Relaxed structures from a DFT study of a Si vacancy near the interface of Si3N4 on Si(111)

They can include metastable forms and reference structures, such as a clean host or a free molecule. Learned potentials proposed many of the starting structures, and made any amorphous part.

A periodic cell (H25N83Si171, charge -2, net moment 2 μB), relaxed in HSE06:
279
Lattice="11.5491 0 0 0 13.3358 0 -0.9832 0.6514 26.3475" pbc="T T T"
Si 1.596 3.385 0.502
Si 7.416 6.494 0.473
Si 11.121 6.677 0.491
Si 3.6 6.911 0.584
Si 11.214 0.308 0.737
Si 5.266 3.595 0.715
Si 1.768 10.171 0.673
Si 5.68 10.201 0.721
Si 3.481 0.182 0.771
Si 9.333 3.38 1.004
Si 9.308 10.227 0.951
Si 7.475 0.19 1.165
Si 1.618 5.683 1.198
Si 11.303 8.985 1.306
Si 7.46 8.843 1.414
Si 3.674 9.09 1.468
Si 1.562 12.389 1.499
Si 3.467 2.376 1.57
Si 7.248 2.484 1.639
Si 5.431 5.749 1.559
Si 9.298 5.651 1.628
Si 5.454 12.399 1.559
Si 11.31 2.405 1.73
Si 9.417 12.419 1.817
Si 1.636 5.672 3.674
Si 3.623 9.038 3.831
Si 7.425 8.973 3.821
Si 11.303 8.992 3.753
Si 3.533 2.387 3.907
Si 5.484 5.709 3.932
Si 1.609 12.389 3.875
Si 5.459 12.418 3.903
Si 7.335 2.432 3.985
Si 11.274 2.376 4.043
Si 9.264 5.667 3.996
Si 9.401 12.394 4.101
Si 1.681 7.881 4.552
Si 9.369 7.92 4.644
Si 3.554 11.26 4.618
Si 7.392 11.25 4.617
Si 3.515 4.605 4.662
Si 11.274 4.627 4.672
Si 5.505 7.927 4.699
Si 11.307 11.2 4.696
Si 1.647 1.255 4.751
Si 5.439 1.287 4.755
Si 9.289 1.312 4.77
Si 7.333 4.588 4.905
Si 1.732 7.841 6.948
Si 3.752 4.379 7.011
Si 11.259 4.589 7.039
Si 9.343 7.92 7.009
Si -0.248 11.246 7.036
Si 3.579 11.285 6.963
Si 7.369 11.34 6.994
Si 1.648 1.264 7.098
Si 9.287 1.295 7.123
Si 5.393 1.586 7.087
Si 5.511 7.917 7.055
Si 7.166 4.456 7.319
Si 1.695 10.107 7.704
Si 9.312 10.181 7.705
Si 7.272 0.272 7.841
Si 1.68 3.522 7.806
Si 3.648 6.649 7.772
Si -0.239 6.816 7.753
Si 7.418 6.759 7.807
Si 5.483 10.172 7.791
Si 3.63 13.51 7.757
Si 11.251 13.504 7.83
Si 9.286 3.519 7.878
Si 5.775 3.594 9.989
Si 1.714 10.185 10.027
Si 9.363 10.201 10.029
Si -0.21 6.82 10.103
Si 3.676 6.754 10.149
Si 3.653 13.52 10.095
Si 1.722 3.515 10.188
Si 9.386 3.471 10.246
Si 7.43 6.852 10.15
Si 5.504 10.202 10.156
Si 7.397 13.535 10.24
Si -0.242 13.559 10.2
Si 3.779 2.45 10.719
Si -0.236 9.088 10.699
Si 3.578 9.004 10.81
Si 7.462 9.086 10.833
Si 1.724 12.416 10.843
Si 9.373 5.742 10.863
Si 9.369 12.397 10.858
Si 1.715 5.75 10.987
Si -0.217 2.458 11.095
Si 5.598 5.69 11.102
Si 5.477 12.389 11.083
Si 7.459 2.394 11.168
Si 3.673 2.39 13.05
Si -0.267 9.092 12.99
Si 3.49 9.043 13.13
Si 9.37 5.809 13.185
Si 7.41 9.098 13.15
Si 9.389 12.362 13.184
Si 1.688 12.46 13.182
Si 1.791 5.806 13.382
Si -0.262 2.569 13.531
Si 5.62 5.749 13.543
Si 5.406 12.338 13.522
Si 7.506 2.311 13.633
Si 9.376 8.052 13.866
Si -0.188 11.269 13.87
Si 1.722 1.386 13.97
Si 5.449 8.099 13.995
Si 7.456 11.268 14.001
Si 3.673 4.493 14.073
Si 1.538 8.065 14.058
Si 3.399 11.125 14.15
Si -0.238 5.035 14.194
Si 9.556 1.074 14.291
Si 5.35 1.237 14.313
Si 7.649 4.657 14.337
H 7.632 11.085 15.476
N 9.684 8.223 15.591
N 5.398 8.729 15.615
N 0.152 11.227 15.616
N 2.003 1.455 15.687
N 3.557 3.889 15.681
H 7.15 2.134 15.804
N -0.534 5.874 15.821
N 1.042 8.435 15.789
N 3.006 10.462 15.804
N 9.861 13.587 15.861
N 8.104 4.805 16.04
H 9.394 9.126 15.951
N 4.811 1.248 16.055
H 6.167 8.412 16.198
H 1.586 0.766 16.312
Si 3.373 2.251 16.283
Si -0.417 7.617 16.298
Si 1.333 10.111 16.303
Si 9.727 5.014 16.637
Si 4.308 9.587 16.616
H -0.294 3.177 16.66
Si -0.576 12.399 16.652
N 7.19 2.241 16.817
N 10.294 3.401 16.878
Si 8.778 13.372 17.198
Si 7.125 3.937 17.261
Si 4.045 4.391 17.272
N 7.056 13.017 17.277
Si 5.96 1.159 17.365
N 5.648 4.596 17.521
H 3.24 7.641 17.502
H 8.19 7.896 17.535
H 3.523 12.424 17.58
H 2.018 5.441 17.659
N 5.227 10.576 17.682
N 9.681 11.916 17.67
N 0.666 13.053 17.717
N 3.674 8.515 17.785
N 3.271 2.872 17.875
N 2.952 5.525 18.038
N 10.849 8.163 18.041
N 0.999 10.403 18.013
Si 6.621 11.511 18.038
H 0.343 0.563 18.176
N 9.575 5.822 18.157
Si 9.655 2.72 18.299
N 9.397 1.045 18.442
Si 9.284 7.448 18.388
N 7.858 10.366 18.532
N 3.226 12.155 18.511
N 8.186 3.618 18.651
Si 1.56 11.934 18.701
H 10.068 5.386 18.926
N 5.139 1.434 19.01
Si 0.094 9.344 19.031
Si 9.25 11.221 19.138
H 0.148 3.521 19.186
Si 4.46 11.157 19.177
Si 4.441 8.386 19.295
Si 3.771 2.56 19.439
N 6.133 8.115 19.376
H 7.333 1.084 19.541
N -0.595 2.893 19.457
N 5.894 12.066 19.486
Si 3.084 5.578 19.746
Si 7.351 9.255 19.674
Si 8.69 0.672 19.944
H 1.646 1.744 19.919
N 8.481 7.784 19.99
N 10.351 10.159 20.005
N 3.706 7.131 20.144
Si 7.796 4.178 20.181
Si 5.585 13.585 20.164
N 4.072 4.164 20.27
N 6.615 5.417 20.299
N 4.129 9.815 20.263
N 8.596 12.331 20.315
N 1.187 9.002 20.35
N 1.508 11.964 20.437
N 2.448 1.991 20.49
N 1.533 6.106 20.545
Si 6.837 7.017 20.476
Si 2.205 7.69 20.833
H 9.085 7.891 20.81
N 9.286 4.527 20.946
Si 10.37 3.157 21.027
N 9.167 1.816 21.162
N 6.775 3.24 21.235
Si 5.511 4.416 21.227
N 7.204 9.934 21.211
N 4.373 12.957 21.258
Si 1.36 10.486 21.369
N 6.57 0.656 21.563
Si 2.769 12.514 21.609
Si 7.741 11.546 21.707
N 0.336 3.917 21.799
Si 10.215 10.098 21.784
Si 0.667 5.575 21.917
Si 7.608 1.961 21.977
Si 3.766 9.651 22.029
N 6.535 7.355 22.148
Si 2.076 1.968 22.206
N 2.741 10.939 22.329
N 2.723 8.266 22.379
Si 9.429 5.038 22.538
N -0.838 6.203 22.542
Si 6.603 8.979 22.542
N 0.15 10.436 22.519
N 9.12 11.164 22.594
Si 5.489 13.141 22.566
N 9.612 8.697 22.755
N 2.429 13.683 22.756
N 5.191 4.988 22.871
N 6.53 11.892 22.996
H 2.609 5.493 23.117
N 5.079 9.556 23.056
N 0.601 1.919 23.189
N 3.332 2.697 23.25
N 8.06 5.513 23.333
N 1.69 5.893 23.289
N 9.944 3.599 23.395
Si 6.462 6.112 23.399
Si 0.094 3.519 23.497
N 7.807 1.898 23.673
Si 10.477 7.476 23.669
Si 1.971 7.549 23.783
Si 8.903 9.922 23.786
Si 3.294 1.079 24.027
Si 4.394 3.855 24.009
N 4.96 13.908 24.004
N 0.422 8.21 24.131
N 7.285 9.538 24.07
Si 5.944 10.658 24.067
Si 0.182 9.943 24.181
Si 6.353 1.524 24.567
Si 9.121 2.667 24.595
Si 0.584 1.709 24.902
N 5.596 2.98 24.874
N 10.162 10.152 24.903
Si 8.348 5.704 25.022
H 3.892 7.983 24.987
H 2.011 11.187 24.988
N 9.672 6.879 25.143
N 0.622 3.487 25.162
H 6.265 3.649 25.248
N 6.727 6.451 25.158
N 2.954 7.651 25.182
H 4.956 12.249 25.23
H 3.382 5.573 25.327
N 1.115 10.824 25.279
N 2.157 0.987 25.376
N 10.347 1.469 25.352
N 3.88 4.694 25.395
H 10.118 11.051 25.362
N 5.063 11.246 25.379
N 8.538 4.034 25.598
H 7.668 13.339 25.629
N 7.057 0.77 25.875
H 8.144 11.255 25.854

A periodic cell (H25N83Si171, charge -3, net moment 1 μB), relaxed in HSE06:
279
Lattice="11.5491 0 0 0 13.3358 0 -0.9832 0.6514 26.3475" pbc="T T T"
Si 1.607 3.396 0.51
Si 7.426 6.512 0.469
Si 11.136 6.689 0.482
Si 3.609 6.925 0.58
Si 11.223 0.322 0.744
Si 5.275 3.609 0.722
Si 1.775 10.186 0.673
Si 5.687 10.217 0.729
Si 3.493 0.197 0.781
Si 9.341 3.393 1.006
Si 9.319 10.242 0.953
Si 7.482 0.204 1.171
Si 1.632 5.695 1.206
Si 11.314 8.998 1.313
Si 7.469 8.86 1.417
Si 5.441 5.771 1.549
Si 3.681 9.105 1.468
Si 1.573 12.405 1.506
Si 3.479 2.39 1.588
Si 9.318 5.671 1.61
Si 5.463 12.415 1.578
Si 11.319 2.42 1.738
Si 7.255 2.496 1.652
Si 9.426 12.434 1.825
Si 1.667 5.683 3.691
Si 7.439 8.995 3.823
Si 11.321 9.017 3.757
Si 3.637 9.061 3.833
Si 3.557 2.406 3.931
Si 5.512 5.736 3.913
Si 1.623 12.413 3.884
Si 5.472 12.461 3.929
Si 7.336 2.462 4.002
Si 9.305 5.695 3.969
Si 11.284 2.394 4.052
Si 9.41 12.416 4.109
Si 1.695 7.898 4.555
Si 9.389 7.943 4.636
Si 3.568 11.281 4.626
Si 7.401 11.271 4.624
Si 3.559 4.629 4.68
Si 11.297 4.646 4.681
Si 5.518 7.949 4.696
Si 11.32 11.225 4.702
Si 1.661 1.278 4.763
Si 5.45 1.321 4.835
Si 9.292 1.335 4.778
Si 7.382 4.646 4.865
Si 3.904 4.393 7.03
Si 1.741 7.849 6.953
Si 9.37 7.941 7.002
Si -0.241 11.279 7.043
Si 3.576 11.285 6.973
Si 7.384 11.35 7.002
Si 1.669 1.28 7.112
Si 9.266 1.325 7.132
Si 11.268 4.575 7.052
Si 5.531 7.941 7.053
Si 5.378 1.643 7.195
Si 7.051 4.512 7.228
Si -0.229 6.81 7.744
Si 1.689 10.112 7.705
Si 9.329 10.193 7.699
Si 11.247 0.209 7.827
Si 7.256 0.274 7.844
Si 1.75 3.548 7.789
Si 9.206 3.569 7.839
Si 3.667 6.666 7.759
Si 7.446 6.772 7.757
Si 5.491 10.185 7.787
Si 3.641 13.497 7.763
Si 5.709 3.496 9.936
Si 1.705 10.173 10.03
Si 9.355 10.186 10.025
Si 3.68 6.74 10.138
Si -0.216 6.804 10.097
Si 7.416 6.825 10.113
Si 3.633 13.497 10.103
Si 1.713 3.499 10.178
Si 9.336 3.466 10.218
Si 5.5 10.192 10.154
Si 7.39 13.522 10.242
Si -0.256 13.556 10.199
Si -0.245 9.071 10.695
Si 3.745 2.415 10.759
Si 9.358 5.731 10.849
Si 3.573 8.989 10.804
Si 7.451 9.057 10.819
Si 1.706 12.402 10.849
Si 9.359 12.382 10.856
Si 1.714 5.737 10.974
Si -0.25 2.463 11.068
Si 5.593 5.622 11.052
Si 5.467 12.376 11.083
Si 7.413 2.384 11.161
Si -0.275 9.081 12.987
Si 3.641 2.366 13.074
Si 3.485 9.035 13.123
Si 7.401 9.083 13.139
Si 9.359 5.798 13.173
Si 9.38 12.351 13.183
Si 1.676 12.455 13.189
Si 1.786 5.795 13.373
Si -0.282 2.561 13.514
Si 5.612 5.732 13.508
Si 5.399 12.328 13.523
Si 7.491 2.298 13.629
Si 9.366 8.04 13.861
Si -0.197 11.258 13.87
Si 1.698 1.379 13.991
Si 5.441 8.081 13.985
Si 7.447 11.253 13.997
Si 3.667 4.482 14.069
Si 1.533 8.055 14.052
Si 3.392 11.117 14.145
Si -0.247 5.027 14.181
Si 9.54 1.067 14.285
Si 5.336 1.226 14.318
Si 7.637 4.646 14.327
H 7.623 11.063 15.473
N 9.676 8.216 15.59
N 5.389 8.712 15.61
N 0.145 11.218 15.621
N 1.975 1.465 15.711
N 3.557 3.888 15.687
H 7.152 2.131 15.805
N -0.541 5.87 15.814
N 1.038 8.428 15.788
N 3.002 10.455 15.805
H 9.391 9.123 15.943
N 9.86 13.585 15.861
N 8.096 4.801 16.035
N 4.795 1.239 16.065
H 6.156 8.39 16.192
H 1.558 0.784 16.344
Si 3.361 2.25 16.288
Si -0.422 7.611 16.291
Si 1.33 10.104 16.301
H -0.306 3.167 16.637
Si 9.719 5.014 16.628
Si 4.307 9.58 16.609
Si -0.581 12.395 16.648
N 7.181 2.24 16.818
N 10.291 3.404 16.882
Si 8.777 13.373 17.195
Si 7.123 3.936 17.26
Si 4.046 4.389 17.273
N 7.055 13.017 17.277
Si 5.952 1.158 17.365
N 5.647 4.595 17.533
H 3.243 7.637 17.503
H 8.182 7.904 17.536
H 3.519 12.423 17.573
H 2.02 5.441 17.66
N 5.227 10.573 17.676
N 9.677 11.916 17.671
N 0.658 13.047 17.722
N 3.675 8.512 17.785
N 3.268 2.874 17.882
N 2.954 5.526 18.039
N 10.846 8.162 18.04
N 1.001 10.398 18.014
Si 6.62 11.511 18.033
N 9.565 5.824 18.148
H 0.325 0.551 18.187
Si 9.656 2.722 18.301
N 9.397 1.046 18.442
Si 9.28 7.451 18.381
N 7.856 10.367 18.532
N 3.224 12.155 18.505
N 8.187 3.618 18.651
Si 1.558 11.931 18.699
H 10.066 5.392 18.914
N 5.138 1.435 19.015
Si 0.091 9.343 19.029
Si 9.248 11.223 19.137
H 0.147 3.521 19.188
Si 4.459 11.156 19.169
Si 4.443 8.386 19.294
Si 3.772 2.561 19.442
N 6.134 8.116 19.377
H 7.332 1.087 19.538
N -0.594 2.891 19.461
N 5.89 12.067 19.48
Si 3.088 5.579 19.746
Si 7.352 9.256 19.675
Si 8.688 0.674 19.942
H 1.643 1.76 19.923
N 8.482 7.786 19.989
N 10.35 10.162 20.003
N 3.709 7.132 20.144
Si 7.799 4.179 20.181
Si 5.585 13.585 20.164
N 4.073 4.166 20.274
N 6.618 5.42 20.302
N 4.129 9.817 20.26
N 8.594 12.334 20.313
N 1.185 9.002 20.351
N 1.512 11.966 20.436
N 2.45 1.991 20.494
N 1.536 6.108 20.543
Si 6.841 7.02 20.477
Si 2.207 7.692 20.831
H 9.088 7.894 20.807
N 9.288 4.528 20.946
Si 10.372 3.159 21.032
N 9.168 1.816 21.161
N 6.777 3.241 21.236
Si 5.514 4.419 21.229
N 7.204 9.938 21.21
N 4.376 12.959 21.26
Si 1.362 10.489 21.367
N 6.573 0.656 21.561
Si 2.771 12.517 21.611
Si 7.74 11.55 21.707
N 0.341 3.919 21.8
Si 10.216 10.104 21.781
Si 0.671 5.578 21.916
Si 7.611 1.962 21.978
Si 3.77 9.654 22.027
N 6.539 7.36 22.148
Si 2.081 1.971 22.21
N 2.743 10.941 22.327
N 2.729 8.27 22.374
Si 9.433 5.042 22.537
N -0.834 6.208 22.535
Si 6.604 8.983 22.543
N 0.151 10.445 22.515
N 9.121 11.169 22.592
Si 5.491 13.145 22.567
N 9.614 8.703 22.749
N 2.435 13.685 22.761
N 5.195 4.994 22.872
N 6.532 11.895 22.996
H 2.611 5.496 23.12
N 5.081 9.562 23.056
N 0.608 1.924 23.195
N 3.338 2.701 23.25
N 8.066 5.517 23.333
N 1.693 5.899 23.287
N 9.95 3.601 23.391
Si 6.469 6.117 23.401
Si 0.101 3.524 23.5
N 7.814 1.9 23.673
Si 10.482 7.483 23.661
Si 1.976 7.556 23.78
Si 8.906 9.926 23.783
Si 3.299 1.084 24.032
Si 4.399 3.861 24.011
N 4.966 13.915 24.004
N 0.428 8.218 24.119
N 7.288 9.543 24.069
Si 5.947 10.663 24.07
Si 0.186 9.952 24.18
Si 6.359 1.53 24.57
Si 9.127 2.672 24.598
Si 0.592 1.719 24.911
N 5.602 2.986 24.871
N 10.166 10.153 24.896
Si 8.357 5.713 25.026
H 3.898 7.989 24.98
H 2.015 11.193 24.985
N 9.684 6.887 25.132
N 0.629 3.497 25.165
N 6.735 6.463 25.153
N 2.958 7.664 25.175
H 4.97 12.261 25.234
H 6.265 3.653 25.257
H 3.385 5.576 25.329
N 1.117 10.835 25.276
N 2.166 0.998 25.381
N 10.354 1.477 25.354
N 3.885 4.699 25.396
H 10.119 11.04 25.376
N 5.068 11.257 25.38
N 8.545 4.039 25.596
H 7.675 13.347 25.637
N 7.061 0.777 25.879
H 8.159 11.27 25.855

A periodic cell (H25N83Si171, charge +1, net moment 1 μB), relaxed in HSE06:
279
Lattice="11.5491 0 0 0 13.3358 0 -0.9832 0.6514 26.3475" pbc="T T T"
Si 1.59 3.38 0.486
Si 7.412 6.481 0.459
Si 11.102 6.672 0.487
Si 3.593 6.909 0.573
Si 11.209 0.303 0.722
Si 5.263 3.59 0.697
Si 1.765 10.165 0.654
Si 5.677 10.193 0.703
Si 3.471 0.173 0.757
Si 9.299 10.223 0.929
Si 9.328 3.375 1.004
Si 7.474 0.186 1.156
Si 1.606 5.681 1.167
Si 11.291 8.986 1.255
Si 7.457 8.833 1.389
Si 3.67 9.089 1.449
Si 3.464 2.371 1.548
Si 5.426 5.742 1.543
Si 1.554 12.38 1.482
Si 5.45 12.395 1.529
Si 7.242 2.482 1.622
Si 9.275 5.638 1.646
Si 11.308 2.399 1.715
Si 9.416 12.41 1.797
Si 1.585 5.686 3.63
Si 11.287 8.984 3.713
Si 3.612 9.031 3.808
Si 7.421 8.96 3.792
Si 3.503 2.376 3.887
Si 5.473 5.721 3.916
Si 1.598 12.373 3.851
Si 5.457 12.367 3.866
Si 7.365 2.423 3.966
Si 11.27 2.371 4.023
Si 9.231 5.659 4.022
Si 9.406 12.376 4.078
Si 1.664 7.885 4.527
Si 5.45 1.279 4.641
Si 3.489 4.619 4.571
Si 9.36 7.918 4.638
Si 7.402 11.235 4.596
Si 3.541 11.253 4.601
Si 1.634 1.234 4.731
Si 11.251 4.617 4.659
Si 5.497 7.938 4.683
Si 11.305 11.18 4.682
Si 9.303 1.288 4.754
Si 7.271 4.552 4.936
Si 5.48 1.051 6.942
Si 3.413 4.639 6.906
Si 1.682 7.864 6.916
Si 3.574 11.239 6.939
Si 11.223 4.608 7.016
Si 5.512 7.942 7.033
Si 9.337 7.909 6.995
Si -0.253 11.234 7.018
Si 7.378 11.276 6.967
Si 1.64 1.26 7.069
Si 9.337 1.275 7.098
Si 7.216 4.472 7.402
Si 1.68 10.107 7.718
Si 9.326 10.164 7.727
Si -0.251 6.819 7.772
Si 3.622 6.78 7.813
Si 7.398 6.795 7.849
Si 5.485 10.178 7.813
Si 3.555 13.449 7.816
Si -0.273 13.481 7.848
Si 1.605 3.494 7.852
Si 9.313 3.469 7.921
Si 7.42 13.507 7.904
Si 1.719 10.185 10.037
Si 9.376 10.2 10.046
Si 5.805 3.612 10.058
Si -0.205 6.83 10.116
Si 3.669 13.5 10.138
Si 1.717 3.534 10.218
Si 3.658 6.779 10.175
Si 7.459 6.883 10.177
Si 5.513 10.2 10.174
Si -0.225 13.56 10.215
Si 9.434 3.478 10.273
Si 7.422 13.501 10.288
Si 3.769 2.446 10.689
Si -0.226 9.092 10.719
Si 3.583 9.024 10.839
Si 9.39 5.749 10.884
Si 7.475 9.109 10.866
Si 1.727 12.408 10.866
Si 9.403 12.384 10.89
Si 1.711 5.765 11.015
Si -0.194 2.444 11.136
Si 5.607 5.751 11.093
Si 5.493 12.373 11.121
Si 7.525 2.373 11.169
Si 3.709 2.406 13.039
Si -0.254 9.096 13.007
Si 9.387 5.817 13.201
Si 3.496 9.051 13.153
Si 7.424 9.107 13.178
Si 9.407 12.364 13.212
Si 1.7 12.458 13.197
Si 1.801 5.817 13.403
Si 5.634 5.744 13.545
Si 7.519 2.323 13.646
Si -0.243 2.585 13.563
Si 5.419 12.335 13.554
Si 9.39 8.059 13.881
Si -0.175 11.269 13.889
Si 1.742 1.388 13.955
Si 5.459 8.107 14.001
Si 7.473 11.275 14.025
Si 3.681 4.501 14.073
Si 1.546 8.073 14.081
Si -0.225 5.046 14.216
Si 3.408 11.129 14.174
Si 9.582 1.078 14.306
Si 5.364 1.238 14.32
Si 7.667 4.666 14.344
H 7.654 11.088 15.495
N 9.697 8.226 15.596
N 5.394 8.694 15.627
N 0.166 11.232 15.622
N 2.034 1.445 15.662
N 3.562 3.889 15.669
H 7.128 2.146 15.799
N -0.527 5.875 15.824
N 1.049 8.438 15.795
N 3.016 10.459 15.808
N 9.865 13.585 15.86
N 4.828 1.255 16.044
N 8.111 4.811 16.035
H 9.382 9.112 15.975
H 6.14 8.343 16.222
H 1.62 0.746 16.281
Si 3.389 2.252 16.283
Si -0.409 7.621 16.319
Si 1.342 10.114 16.321
Si 9.733 5.014 16.646
Si 4.315 9.577 16.631
H -0.278 3.198 16.698
Si -0.565 12.401 16.666
N 7.194 2.248 16.808
N 10.291 3.394 16.855
Si 8.782 13.366 17.203
Si 7.123 3.943 17.26
Si 4.043 4.399 17.27
N 7.06 13.015 17.273
Si 5.972 1.158 17.372
N 5.648 4.614 17.492
H 3.241 7.634 17.512
H 8.201 7.891 17.534
H 3.531 12.426 17.586
H 2.011 5.437 17.662
N 5.232 10.574 17.683
N 9.688 11.914 17.671
N 0.682 13.061 17.712
N 3.67 8.511 17.792
N 3.28 2.873 17.866
N 2.948 5.527 18.034
N 10.855 8.162 18.045
N 0.998 10.409 18.018
Si 6.626 11.509 18.044
H 0.365 0.577 18.166
N 9.589 5.819 18.16
Si 9.649 2.72 18.287
N 9.397 1.045 18.438
Si 9.287 7.445 18.398
N 7.863 10.365 18.531
N 3.232 12.154 18.515
N 8.182 3.622 18.643
Si 1.566 11.939 18.708
H 10.071 5.378 18.933
N 5.142 1.433 19.004
Si 0.097 9.345 19.04
Si 9.254 11.219 19.142
H 0.153 3.524 19.166
Si 4.464 11.155 19.184
Si 4.442 8.383 19.304
Si 3.772 2.559 19.437
N -0.597 2.902 19.433
N 6.134 8.116 19.374
H 7.337 1.082 19.541
N 5.898 12.066 19.487
Si 3.081 5.577 19.745
Si 7.352 9.255 19.676
Si 8.696 0.67 19.945
H 1.659 1.702 19.918
N 8.481 7.781 19.993
N 10.352 10.155 20.008
N 3.706 7.128 20.149
Si 7.793 4.179 20.178
Si 5.587 13.585 20.165
N 4.07 4.161 20.262
N 6.61 5.416 20.294
N 4.13 9.814 20.268
N 8.601 12.331 20.316
N 1.191 9.003 20.353
N 1.509 11.965 20.441
N 2.45 1.991 20.484
N 1.53 6.105 20.543
Si 6.835 7.016 20.473
Si 2.204 7.687 20.835
H 9.084 7.885 20.814
N 9.284 4.526 20.942
Si 10.372 3.16 21.003
N 9.172 1.821 21.158
N 6.773 3.239 21.23
Si 5.508 4.413 21.22
N 7.208 9.934 21.214
N 4.375 12.956 21.259
Si 1.361 10.486 21.372
N 6.572 0.656 21.564
Si 2.771 12.511 21.611
Si 7.744 11.546 21.709
N 0.325 3.915 21.792
Si 10.213 10.096 21.786
Si 0.66 5.575 21.91
Si 7.61 1.963 21.971
Si 3.764 9.649 22.033
N 6.533 7.354 22.146
Si 2.075 1.967 22.198
N 2.741 10.939 22.335
N 2.718 8.263 22.385
Si 9.426 5.035 22.533
N 10.706 6.201 22.544
Si 6.603 8.977 22.541
N 0.149 10.428 22.521
N 9.122 11.163 22.6
Si 5.492 13.14 22.565
N 9.609 8.694 22.766
N 2.427 13.684 22.755
N 5.187 4.983 22.87
N 6.533 11.893 23.001
H 2.602 5.492 23.107
N 5.079 9.552 23.059
N 0.6 1.922 23.185
N 3.328 2.697 23.252
N 8.052 5.507 23.329
N 1.681 5.885 23.289
N 9.943 3.614 23.415
Si 6.454 6.11 23.387
Si 0.09 3.521 23.489
N 7.801 1.909 23.672
Si 10.471 7.471 23.669
Si 1.962 7.542 23.78
Si 8.9 9.921 23.789
Si 3.295 1.079 24.018
Si 4.39 3.854 24.003
N 4.961 13.908 24.009
N 0.414 8.202 24.15
N 7.283 9.535 24.078
Si 5.944 10.656 24.062
Si 0.177 9.937 24.178
Si 6.348 1.533 24.563
Si 9.114 2.669 24.591
Si 0.584 1.707 24.89
N 5.588 2.986 24.892
N 10.16 10.165 24.916
Si 8.34 5.696 25.008
H 3.884 7.981 24.981
H 2.007 11.192 24.97
N 0.623 3.482 25.162
H 6.273 3.66 25.228
N 6.721 6.442 25.161
N 9.658 6.871 25.153
N 2.95 7.641 25.183
H 4.937 12.247 25.212
H 3.371 5.575 25.32
N 1.118 10.82 25.273
H 10.125 11.1 25.303
N 2.154 0.984 25.374
N 10.345 1.468 25.353
N 3.869 4.697 25.393
N 5.061 11.247 25.376
N 8.526 4.034 25.608
H 7.656 13.341 25.616
H 8.121 11.263 25.842
N 7.061 0.781 25.874
